First-principles data

With r2SCAN+D4, we obtain for rhombohedral Ni3S2 a longitudinal velocity of sound of 6.06 km s⁻¹, a S-wave velocity VS of 3.20 km s⁻¹ and a ΘD of 451 K.